DFT results

tetragonal ZrO2 (100) contacted by hexagonal NiAs (10-10) by r2SCAN+rVV10 with HSE06 band edges (remark: this method failed a lab check: a barrier's change between two metals on one substrate) -> n-type Schottky barrier 1.50 eV, p-type Schottky barrier 4.20 eV
Au/BAs (110) Schottky junction by r2SCAN with HSE06 band edges (remark: this method failed a lab check: a barrier's change between two contacts on one III–V crystal; this method failed a lab check: a barrier's change between two nitrides or other such compounds on Si or Ge) -> n-type Schottky barrier 1.30 eV, p-type Schottky barrier 0.46 eV
Fd-3m Fe3O4(100) on C2/m Ga2O3(100) by r2SCAN+rVV10 with HSE06 band edges (remark: this method failed a lab check: a barrier's change between two metals on one substrate) -> n-type Schottky barrier 0.08 eV, p-type Schottky barrier 4.08 eV
tetragonal HgCdTe2 (001) [zincblende (100)] contacted by cubic ScAl3 (100) by r2SCAN+rVV10 with HSE06 band edges (remark: this method failed a lab check: a barrier's change between two metals on one substrate) -> n-type Schottky barrier -0.31 eV, p-type Schottky barrier 0.74 eV